Formula  Symmetry  System  Theory  Remark  Result
NbTiSiGe  Pmmm  at 10 GPa  optB88-vdW  -  N(E) within ~0.2 eV of E_F 0.576 states/eV per atom; ⟨v_F⟩ 4.816 10⁵ m/s
AlBP2  C2/m  under an applied pressure of 8 GPa  PBEsol  -  N(E) within ~0.2 eV of E_F 0.228 states/eV per atom
RhNi2Cu  Cmmm  -  rSCAN  -  N(E) within ~0.2 eV of E_F 1.060 states/eV per atom; ⟨v_F⟩ 3.044 10⁵ m/s; highest spin moment of any atom 0.546 μ_B
Pt3Te2  -  nanosheet, -1% in-plane biaxial strain  PBEsol+SOC  doubtful  N(E) within ~0.2 eV of E_F 0.374 states/eV per atom